- bare copper(111) versus amorphous SiO2, OH coverage 4.1 nm⁻², initial uptake of tetraisopropoxohafnium after the inhibitor aniline (100 Pa; a full layer wherever it stays), precursor pressure of 10 Pa: transition-state theory on r2SCAN+rVV10 (no better than guessing on published processes) (remark: this method missed its lab check on sticking probabilities; first steps on ideal surfaces, not a film's selectivity; one patch of a glass that a learned potential made; the slab has a lower form; this approach missed its lab check on selectivity; uptake on Cu(111) is rough) log10[uptake rate on Cu(111) / uptake rate on SiO2] at 350 °C -0.1